Simulation summary

Compound & Space group & Case & Theory & Remark & Calculated E$_{g}$ [eV] & experiment \\
\hline
Na$_{3}$LiO$_{2}$ & Pn-3m, No. 224 & - & HSE & - & 4.0 & - \\
RhF$_{3}$ & R-3c, No. 167 & - & GGA-PBEsol & - & 0.7 & - \\
In$_{2}$PAs & P3m1, No. 156 & -1% uniaxial strain along [0001] & mBJ & - & 1.1 & - \\
Sr$_{2}$TiSnO$_{6}$ & P4/mmm, No. 123 & - & GGA-PBE & - & 2.0 & - \\
TiSi3O8 & R-3m & R3m order with 12% unlike pairs & PBE0 & - & 5.5 & - \\
VSnSe4 & P2/m & - & rev-vdW-DF2 & - & 0.0 & - \\
Hf$_{2}$NbTiO$_{8}$ & I-42m, No. 121 & - & HSE & - & 2.2 & - \\
WMo$_{2}$N$_{3}$ & C2/m, No. 12 & C2/m order with 50% unlike pairs & r²SCAN & - & 0.0 & - \\
NaScO$_{2}$ & I4$_{1}$/amd, No. 141 & - & HSE & - & 5.3 & - \\
wurtzite CuCl & - & +1.6% uniaxial strain along [1-100] & r²SCANh & - & 1.9 & unstrained CuCl (γ, cubic): band gap 3.4 eV (direct, at low temperature) \\
TaNbSe$_{8}$ & P422, No. 89 & +1.6% biaxial strain in the (001) plane & GGA-PBEsol & - & 0.0 & - \\
Ir$_{3}$Cu$_{5}$ & Cmm2, No. 35 & on the lattice of Ir3Co5 & GGA-PBEsol & - & 0.0 & - \\
Fe$_{3}$O$_{4}$ & F-43m, No. 216 & - & AM05 & - & 0.0 & - \\
LaAgOS & P3m1, No. 156 & at 1 GPa & LAK & doubtful: this method may have relaxed the cell to another structure than the given one & 0.4 & - \\
Cr$_{2}$TaNbO$_{8}$ & Imm2, No. 44 & - & HSE & - & 3.3 & - \\
Si & - & - & r²SCAN & - & 0.8 & band gap 1.11 eV (diamond, 298 K) \\